First-principles data

silylation Ni(acac)2 + SiH2Cl2 → Ni(SiHCl2)(acac) + acacH in the gas phase, Hacac: acetylacetone (enol), acac: acetylacetonate by r²SCAN-D4//ωB97X-D3(BJ) (remark: not checked against measurements; the saddle lies below the separated products; a ground state's spin is unsure) => activation enthalpy at 298 K (from separated reactants, singlet path) 80.0 kJ/mol
wurtzite AlN (P63mc), Hf on Al's site next to a vacancy of N, net spin 1 μB at charge -1 and 0 μB at charge -2 by HISS (remark: such values missed their lab check) => relaxation energy (charge -1, from the geometry of charge -2) 0.70 eV, Huang Rhys factor (charge -1, from the geometry of charge -2) 11, effective phonon energy (charge -1, along the -1/-2 configuration coordinate) 52 meV, relaxation energy (charge -2, from the geometry of charge -1) 0.68 eV, Huang Rhys factor (charge -2, from the geometry of charge -1) 11, effective phonon energy (charge -2, along the -1/-2 configuration coordinate) 52 meV